DFT results

At the PBEsol level, the band of the bend of OH bonded to In (mixed with the torsion of OH bonded to Si; Si-O stretch of OH bonded to In and Si; 2 modes per cell) at the reacting site before the step In-O-H* + HfCl4 → In-O-HfCl3* + HCl (earlier: InMe3 binds at O-H and loses Me as CH4, then H2O replaces the grafted group's Me with OH, releasing CH4 (twice)) on α-cristobalite SiO2(101) with a single-silanol density of 4.9 nm⁻² (cell area 1.6 nm²) (remark: such values missed their lab check in r2SCAN+rVV10) shows a harmonic vibrational frequency (intensity-weighted average) of 878 cm-1.